Calculated properties

| formula | space group | functional | result |
|---|---|---|---|
| LaZn₂ | P-62m | DFT-r2SCAN | mean Bader charge (La) 1.18 e; mean Bader charge (Zn) -0.59 e |
| C₁₃H₁₀ClNO₃S | P-1 | r2SCAN+rVV10 | mean Bader charge (C) 0.10 e; mean Bader charge (H) 0.13 e; mean Bader charge (O) -1.32 e; mean Bader charge (N) -1.43 e; mean Bader charge (S) 3.14 e; mean Bader charge (Cl) -0.24 e |
| AcH3F6 | R3m | DFT-r2SCAN | mean Bader charge (Ac) 2.55 e; mean Bader charge (H) 0.75 e; mean Bader charge (F) -0.80 e |
| TaNbVW | Pmmm | DFT-r2SCAN | mean Bader charge (Ta) 0.24 e; mean Bader charge (Nb) 0.43 e; mean Bader charge (V) 0.39 e; mean Bader charge (W) -1.06 e |